## ScRh6C2S2 in Pm
PET-OMat-S (machine-learned potential) results
V/N: 13.8 Å^3/atom

## Co₆NbTa in P4/mmm, [001] axis strained by +2.4%, remaining dimensions unchanged
GGA-PBE results
average DOS within approximately ±0.2 eV of the Fermi level: 1.080 states/eV per atom
elastic strain energy: 7.503 meV per atom
longitudinal stress in uniaxial tension (+) or compression (−): 8.380 GPa